## In3GaN4 in P3m1
r²SCAN results
remark: without LO-TO splitting
highest phonon wavenumber at q = 0 (without LO–TO splitting): 669 1/cm

## trigonal Co3GeOs2 in P-3m1
SCAN results
electronic DOS in a window of about ±0.2 eV centered on the Fermi energy: 0.868 states/eV per atom
spin polarization around the Fermi energy: -28.74 %
largest local spin magnetic moment μ_spin: 1.568 μ_B

## tetragonal HfInPt9Ti in I4/mmm, under 4 GPa pressure
PBEsol results
electronic DOS in a window of about ±0.4 eV centered on the Fermi energy: 0.393 states/eV per atom

## orthorhombic As2CsMg3SbZn in Pmm2
HSE06 results
atomic volume: 27.9 Å³ per atom